Computed values

ωB97M-V/SMD//B3LYP-D4 with 12 explicit outer waters gives Ti(C$_{2}$H$_{3}$O$_{2}$)(OH)$_{3}$(H$_{2}$O)(aq) + H$_{2}$O = TiO(C$_{2}$H$_{3}$O$_{2}$)(OH)$_{2}$(H$_{2}$O)$_{2}$⁻ + H⁺ (ligand, in any protonation state: acetate) (remark: this method missed its lab check; the method's mean absolute error on like measurements is 1.6 log units) a pKa at 25 °C of 7.4 and a standard Gibbs energy of reaction at 25 °C of 42.0 kJ/mol.
LAK on r2SCAN geometries gives an O atom (bonded to 3 In and 1 Zn; 3.74 Å from the defect) at interstitial H (charge +1; as a hydroxyl; nearest metals In at 2.5 Å, In at 2.7 Å, Zn at 2.8 Å, In at 2.9 Å and In at 3.0 Å) in amorphous 5:1:3 indium-gallium-zinc oxide (remark: such values missed their lab check; a learned potential made the glass) a quadrupole coupling C_Q of ¹⁷O of -1.72 MHz.
HSE06 on r2SCAN geometries predicts that a Ga atom (bonded to 5 O; 3.49 Å from the defect) at interstitial H (charge -1; as H on metal; nearest metals Ga at 1.5 Å, Ga at 2.7 Å, Ga at 2.9 Å, Ga at 3.1 Å and Ga at 3.4 Å) in Ga$_{2}$O$_{3}$ (amorphous) (remark: such values missed their lab check; a learned potential made the glass; usually not the lowest form at this charge) has a quadrupole coupling C_Q of ⁷¹Ga of 15.3 MHz.
r2SCAN+rVV10 predicts that the reaction Mg(C5H5)2(g) + H* → MgC5H5* + C5H6(g) (exchange with a surface group; the molecule's C atom bonds to the surface group's H atom, and the rest of the molecule stays on the surface) at a surface N adatom on H-covered InN(0001) with a 2×2 N-adatom reconstruction (1.30 nm² slab cell) has a zero-point correction to the adsorption energy before reaction of 0.00 eV and a zero-point correction to the reaction energy (from the separated reactants to the separated products) of -0.03 eV.